gaseous CoH(cod)⁺, doublet, rearranged, cation of: (1,5-cyclooctadiene)hydridocobalt
functional: r2SCAN-D4//ωB97X-D3(BJ)
remark: a ground state's spin is unsure
Eel(quartet) − Eel(doublet): 0.36 eV

gaseous Fe(CO)3(py)⁻, doublet, anion of: tricarbonyl(pyridine)iron
functional: PBE0-D3(BJ)//ωB97X-D3(BJ)
Eel(quartet) − Eel(doublet): 0.40 eV